First-principles data

PBE0-D3(BJ)/SMD//B3LYP-D4 gives the breaking of the Si–N bond of SiF2-NH by a water molecule with the aid of H3PO4 in aqueous medium (silicon nitride modeled as the ring cluster SiF2NH(SiH2NH)) (associative alternative to the lowest reaction path identified, at 1 M etchant with 3 more explicit waters) (remark: this method missed its lab check; ωB97M-V's Si-N barriers are far below those from measured etch rates) a Gibbs energy of activation at 25 °C taken as the largest increase from the reactants or any preceding minimum of 79.2 kJ/mol. transition-state theory on HSE06-D3(BJ)//r2SCAN+rVV10 predicts that the reaction (O)2Al(OiPr)* + H2O → (O)2Al(OH)* + iPrOH (co-reactant's ligand exchange; following O-H* + AlMe2(OiPr) → O-AlMe(OiPr)* + CH4 and then O-H* + O-AlMe(OiPr)* → (O)2Al(OiPr)* + CH4; the grafted Al is bonded to two O and one OH of the surface) on hydroxyl-covered α-Al2O3(0001) surface bearing 15.3 bridging OH groups nm⁻² (surface cell area 1.37 nm²) (remark: r2SCAN+rVV10 missed its lab check on barriers; the products lie above the transition state) has a log10 of the reaction rate per free site in s⁻¹ from the gas at 1 Torr and 100 °C of 0.0, a log10 of the reaction rate per free site in s⁻¹ from the gas at 1 Torr and 200 °C of 0.4, a log10 of the reaction rate per free site in s⁻¹ from the gas at 1 Torr and 300 °C of 0.6, a log10 of the reaction rate per free site in s⁻¹ from the gas at 1 Torr and 400 °C of 0.8, a log10(k/s⁻¹) from the adsorbed state at 100 °C of 2.1 and a log10(k/s⁻¹) from the adsorbed state at 200 °C of 4.3. RPBE//rev-vdW-DF2 predicts that the decomposition of adsorbed TaCl5 to adsorbed TaCl4 and adsorbed Cl on silicon-terminated TaSi2(10-12) with 11.8 preadsorbed silicon atoms per square nanometer (1.53 nm² surface supercell) (remark: a ligand has nearly left the adsorbed molecule; the top lies below the separated reactants or products) has an activation energy from the adsorbed reactant of -0.03 eV. r²SCAN predicts that Si on Hf's site next to interstitial O in HfZrO4 [Pc] (polar orthorhombic phase, Hf and Zr in alternate (001) planes, charge +2, at a 4-fold site of O, C1 symmetry) has an average Si–O bond length over 3 bonds to the defect Si of 1.643 Å, a d_min(O–O) at the defect of 1.464 Å, a 2nd-shortest O-O bond length at the defect of 1.471 Å and a net spin magnetic moment of 0 μ_B. r²SCAN predicts that Zr at the Σ11 (113)[1-10] symmetric tilt grain boundary in bcc Mo (substituting for Mo 2.7 Å from the boundary plane, one solute atom per 0.99 nm²) (remark: this method missed its lab check) has a segregation energy from substitutional solution in bulk molybdenum (negative when the solute is bound) of -0.39 eV. r²SCAN gives an O atom (bonded to 3 In and 1 Zn; to 3 In and 1 Ga without the defect; 2.68 Å from the defect) at an O vacancy holding two H (charge 0; as two H on metals; the missing O was bonded to 1 In, 2 Ga and 1 Zn; nearest metals Ga at 1.7 Å, Zn at 1.8 Å, In at 2.2 Å, Ga at 3.1 Å and In at 3.7 Å) in amorphous In-Ga-Zn oxide (In:Ga:Zn = 2:1:1) (remark: not checked against measurements; a learned potential made the glass; with the core hole its sign may differ) an initial-state oxygen 1s core-electron binding energy minus its mean value in the film without defects of -0.40 eV and an initial-state ΔBE(O 1s) vs. the same atom without the defect of -0.39 eV. r²SCAN predicts that interstitial O paired with Ti substituting for Co in Co [Fm-3m, cubic] (108-site cell, d_pair = 1.89 Å, 4 host neighbors in common, CN(O–Co) = 5) has an excess relaxation volume of the pair over the two separated defects combined of -0.6 Å^3, a greatest distance moved by a host atom of 0.19 Å, a Ti Bader charge of 1.41 e, a nearest Ti–Co separation of 2.48 Å, an off-center displacement of Ti of 0.14 Å and an O Bader charge of -1.20 e. PBEsol ΔSCF on r2SCAN+rVV10 geometries predicts that a surface Hf atom (bonded to 6 O, and to Cl of the adsorbate; 1.0 Å below the adsorbate-free surface's top heavy atom) beside reacted Si2Cl6 (split into Cl4Si2 (on O) and 2 × Cl (on Hf)) on clean monoclinic HfO2(001) surface (coverage 0.95 × 10¹⁴ cm⁻²) (remark: its lab check passed, but had no case like this; the surface is metastable, as it has a lower form; its calibration, in a metal, may not carry over; other products may be lower; less sure for a transition metal in a compound) has a Hf 4f7/2 BE (vs. E_vac of the adsorbate-free surface, one-point calibration to experiment) of 21.89 eV. CCSD(T)//ωB97X-D3(BJ) gives the gas-phase dissociative electron attachment e⁻ + SnF4(OH2) → SnF3(OH2)⁻ (as loosely held pieces) + F (remark: not checked against measurements) a thermochemical threshold E_th(0 K) of 0.61 eV. LAK on r2SCAN geometries gives an O atom (bonded to 2 In and 1 Zn; 3.11 Å from the defect) at an O vacancy holding one H (charge -1; as H on metal; the missing O was bonded to 2 In and 1 Ga; nearest metals In at 2.0 Å, Ga at 2.2 Å, In at 2.3 Å, In at 3.4 Å and Ga at 3.6 Å) in amorphous In-Ga-Zn-O (In:Ga:Zn = 3:1:1) (remark: such values missed their lab check; a learned potential made the glass; metals trap two of the electrons, and in HSE06 such forms are almost never as stable as charge +1) an electric quadrupole coupling constant C_Q of the O-17 nucleus of 3.88 MHz. HSE06 predicts that Ga substituting for As near the interface of Al2O3 on In0.5Ga0.5As(110) (interface 1 (Al2O3 on the upper (110) face of In0.5Ga0.5As), 5.1 Å into In0.5Ga0.5As, bonded to 2 Ga + 2 In) (remark: one site in one model; this method missed its lab check) has an a_iso (69Ga, atom with the most spin, q = +1) of -72.0 MHz. HSE06 on r2SCAN geometries gives an extra Au atom in amorphous fluorosilicate glass (SiOF) with 7% F (total charge +2, E_F halfway between the band edges, sample mean over cells with the metal at each cell's lowest-energy site) (remark: not checked against measurements; the glass is a bond-switching model) an incorporation energy relative to an isolated Au atom of 3.91 eV. optB88-vdW on rev-vdW-DF2 geometries gives an ordered monolayer of the alkyne C14H26 (R-C≡CH → RCC* + ½ H2, R = dodecyl) on clean Ni(111) (remark: this kind of calculation missed its lab check) a SAM packing density with the lowest energy per adsorbate (3.85 vs 4.81 vs 5.5) of 3.85 molecules/nm². B3LYP-D4/C-PCM with no outer waters gives the water-solvated [Sc(C2H5O7P2)(H2O)4] complex (pentagonal bipyramidal, singlet, ligand bound by 3 phosphoryl O, protonated at alcohol O and phosphoryl O; ligand, in any protonation state: 1-hydroxyethane-1,1-diphosphonate) a r_min(Sc–O_phosphoryl) of 2.061 Å, a longest ligand Sc–O(phosphoryl) bond distance of 2.193 Å, a shortest Sc–O(water) distance of 2.196 Å and a longest Sc–O(H2O) bond of 2.268 Å. PBEsol on rescaled r2SCAN geometries gives a free-standing 0.43 nm diameter [001] nanowire of TiSi2 [Fddd] (with a the shortest axis and c the longest, 9 atoms per repeat, as Ti3Si6) (remark: this method missed its lab check on elements' work functions; partly reconstructed from the ideal cut) a workfunction ϕ of 4.25 eV. RPBE//rev-vdW-DF2 gives Rh(acac)(CO)2* → Rh(acac)(CO)* + CO* on Rh(211) (Al precoverage 5.6 nm⁻²) (1.78 nm² cell, acac: acetylacetonate) a saddle-point energy with respect to the gaseous reactant of -2.57 eV. rev-vdW-DF2//r2SCAN+rVV10 predicts that a neutral Ge atom on In's site in clean (110)-oriented InSb surface (surface cell area 1.80 nm²) (remark: r2SCAN+rVV10 missed its lab check) has a ΔE_seg from layer 6 to the surface layer, negative when the atom prefers the surface layer of -0.18 eV, an E(layer 2) − E(layer 6) of -0.08 eV, an E_seg (layer 6 → layer 3), negative if favorable of -0.07 eV and a ΔE(6→4), negative when favorable of 0.00 eV. HSE06 on r2SCAN geometries predicts that the recoil ejection of Ga from the surface of β-phase Ga2O3(010), clean and reconstructed (Ga atom held by 4 Ga-O bonds to the surface, 0.29 Å below the outermost atom, recoil direction 25° from the outward normal with random open azimuth, 1.37 nm² cell, 0 K) (remark: not checked against measurements) has a single-point removal energy of neutral Ga with no geometry optimization of 11.26 eV. r²SCAN predicts that a Zn atom (bonded to 4 O at 1.90 to 2.12 Å) in amorphous In-Ga-Zn oxide (In:Ga:Zn = 1:3:6) (defect-free, quenched sample 7) (remark: such values missed their lab check; a learned potential made the glass; the sign means little, as η is near 1) has a ⁶⁷Zn NMR quadrupolar coupling parameter C_Q of -23.5 MHz and a quadrupolar asymmetry of 0.93. LDA on r2SCAN+rVV10 geometries gives a short-circuited Cr(111)/wurtzite AlN(0001)/Cr(111) capacitor (t_FE = 8 cation layers, Cr (bcc) strained to the FE, abrupt interfaces, single domain) (remark: the same calculation in HSE06 missed its lab check; an electrode reconstructed) an electron barrier height for polarization directed away from the interface of 1.89 eV, an electron barrier height for polarization directed toward the interface of 2.26 eV, a Schottky barrier for holes Φ_Bp (P away from the contact) of 2.44 eV and a depth of the valence-band maximum below the electrode Fermi level (P toward the interface) of 2.07 eV. HSE06 gives La_Hf-P_Si in hafnon (HfSiO4) (charge +1, spin 1/2, about C2v symmetry, nucleus: P with 4 O at 1.53 to 1.54 Å, part of the defect, 5.31 Å from the atom with the most spin) (remark: the isotropic part lacks core polarization) a ³¹P Fermi contact hyperfine constant of -0.11 MHz and a ³¹P dipolar HFC A_dip (A∥ = A_iso + 2A_dip) of -0.18 MHz. rev-vdW-DF2 predicts that a 3-atom indium cluster supported on β-Si3N4(10-10) bearing 4.5 NH2 and 4.5 NH per square nanometre (non-reacted adsorption configuration) (remark: the same calculation in r2SCAN+rVV10 missed its lab check; may include a change of the surface itself; the flat form isn't level) has a flat-lying to heaped or upright conversion energy of 0.17 eV. r2SCAN-D4/SMD//B3LYP-D4 gives aqueous-phase scission of the silicon–oxygen bond in Si(OH)2F-OSi(OH)3 (a molecular model for SiO2) by the F⁻ ion (6 additional explicit water molecules, 1 M etchant, associative mechanism) (remark: this method missed its lab check) a G_rel of the reactant complex (RC) at 25 °C, with the infinitely separated reactants set to zero of -26.6 kJ/mol, a free energy of the Si–F bond-forming transition state TS1 relative to the isolated reactants at 25 °C of 2.8 kJ/mol, a ΔG(INT) vs. separated reactants (adduct, 25 °C) of -23.1 kJ/mol, a ΔG of TS2 vs. separated reactants (Si–O cleavage, 25 °C) of 31.0 kJ/mol and a ΔG(separated reactants → product complex) at 25 °C of -14.9 kJ/mol. r²SCAN predicts that an O atom (bonded to 2 In and 1 Ga; 3.50 Å from the defect) at interstitial H (charge +1; as a hydroxyl; nearest metals Ga at 2.6 Å, Ga at 2.6 Å, In at 2.7 Å, Zn at 2.8 Å and Ga at 2.8 Å) in amorphous In-Ga-Zn oxide (In:Ga:Zn = 2:3:1) (remark: not checked against measurements; a learned potential made the glass; includes a lasting rearrangement of the glass; without the cell's charged background, about 0.2 eV higher per unit of positive charge; with the core hole its sign may differ) has an initial-state oxygen 1s core-electron binding energy minus its mean value in the film without defects of -0.42 eV and an initial-state ΔBE(O 1s) vs. the same atom without the defect of 0.02 eV. harmonic transition-state theory on rev-vdW-DF2 gives the reaction CH3CH(CH3)NCH2* → CH3CH(CH3)NCH* + H* on Ni/Si-terminated NiSi(010) (axes b < a < c) (remark: this method missed its lab check on barriers) a log10 k_f(200 °C) in s⁻¹ of 3.9, a log10 k_f(300 °C) in s⁻¹ of 5.5, a log10 k_f(400 °C) in s⁻¹ of 6.7, a log10 of the reverse rate constant in s⁻¹ at 300 °C, per site at unit coverages of 6.3 and a log10 of the reaction probability per gas-surface collision at 300 °C of 0.0. r²SCAN predicts that ZrC [Fm-3m, cubic] (fully relaxed (001)[110] shear deformation) has a G (small strain) of 164 GPa. r²SCAN predicts that Mg-substituted 3C-SiC (F-43m) at a doping level of 1.5×10²¹ atoms/cm³ (3.12% of C lattice positions) (periodic impurity array (q = 0), undoped r2SCAN latt. params., site sym. 3m) (remark: not checked against measurements; another form is close in energy, and other methods may prefer it) has an average bond length around Mg of 2.268 Å, a length of the shortest bond to magnesium of 2.100 Å, a longest bond distance from Mg to its first coordination shell of 2.776 Å, a Mg offset from the regular lattice position of 1.38 Å, an average nearest-neighbor distance of the replaced atom in the undoped crystal of 1.887 Å and a mean stress-free linear lattice strain of 0.584 %. LAK ΔSCF on r2SCAN geometries predicts that the metal atom (of those within 4 Å) whose 1s level changes most at an O vacancy (charge +2) in amorphous In-Ga-Zn-O (In:Ga:Zn = 1:2:1) (remark: not checked against measurements; a learned potential made the glass; some sites include a lasting rearrangement of the glass) has a Zn 2p binding energy shift scatter (1σ, 12 sites where the selected atom is Zn) of 0.35 eV. r2SCAN on HSE06 geometries predicts that Ru on Al's site in wurtzite AlN [P63mc] (charge 0, spin 1/2, about C1 symmetry, nucleus: Al with 4 N at 1.88 to 1.89 Å, 3.15 Å from the atom with the most spin) has an aluminum-27 nuclear quadrupole coupling eQV_zz/h of -1.70 MHz and a net unpaired spin inside the atomic Voronoi polyhedron of 0.008 electrons. HSE06 (relaxed in HSE06) gives the F_O defect in a-In-Ga-Zn-O with a cation ratio of In:Ga:Zn = 2:1:3 (on a fourfold-coordinated O site with Zn (1.98, 2.02 Å) and In (2.07, 2.23 Å) neighbors in the defect-free host) (remark: a learned potential made the glass; not checked against measurements; one site in one model) a Fermi level, counted upwards from the conduction band minimum, at which the ion takes two electrons and parts into a neutral O vacancy and a distant ion (charge +1) of 0.31 eV. harmonic transition-state theory on r2SCAN+rVV10//rev-vdW-DF2 gives the reaction AlH(CH3)2* → AlH(CH3)* + CH3* on Al-terminated RuAl(100) precovered with 2.5 acac per nm² (1.61 nm² cell, acac: acetylacetonate) (remark: the same calculation in rev-vdW-DF2 missed its lab check on clean surfaces' barriers; the layer rearranges into a higher form than its reference, and a lower one may exist) a log10 k_f(200 °C) in s⁻¹ of -1.0, a log10 k_f(300 °C) in s⁻¹ of 1.4, a log10 k_f(400 °C) in s⁻¹ of 3.1, a log10 of the reverse rate constant in s⁻¹ at 300 °C, per site at unit coverages of -4.4 and a log10 of the reactive sticking probability at 300 °C, assuming no blocking by the layer of -1.2. r2SCAN on r2SCAN+rVV10 geometries gives Li on the Al site at the 180° domain boundary on the (10-10) plane in wurtzite AlN (IDB* (zigzag) domain wall, total defect charge q = -2, one per 185 Å² of wall area, no bowing or kinks during wall motion) (remark: not checked against measurements; uncorrected for its images' field, which can attract the wall) an energy barrier for the DW to step through the point defect, easy direction of motion of 4.718 eV, an energy barrier for the domain wall to step through the defect in the harder direction of 5.174 eV, an overall energy barrier for the domain wall to pass the defect, easier direction of 6.275 eV and a largest overall uphill energy for the domain wall to get past the defect, harder of the two directions of 6.276 eV.